First-principles data

Q: What does r2SCAN meta-GGA give for interstitial Ni in a-Si:H with 10 at.% H (Fermi level at mid-gap) (remark: not checked against measurements; a learned potential made the glass)?
A: The most stable charge state is 0.00 e.

Task: estimate the HSE06 hybrid DFT result for a Si atom (bonded to 3 Si at 2.40 to 2.46 Å; 0.0 Å from the defect's centre; 0.2 Å into the Si from the Si/SiO2 interface at the channel's upper face) at a Si dangling bond (backed by three Si) (charge -1; 0.2 Å into the Si from the Si/SiO2 interface at the channel's upper face) in a stack of Al2O3 on SiO2/Si(001) (remark: one small model of the interface).
Answer: intrinsic-atomic-orbital (IAO) charge of Si (ground state) -0.32 e